{"formula": "kyanite (Al2SiO5)", "case": "Ir substituting for Al (Ir(Al)) (site 1 of 4), 1 in every 8 substituted", "xc": "DFT (PBEsol)", "calculated widest gap near the Fermi level [eV]": 2.557, "calculated gap between filled and empty levels [eV]": 2.557, "observed": "undoped Al2SiO5 (kyanite, P-1): band gap = 9.4 eV (300 K, normal-incidence specular reflectance)"}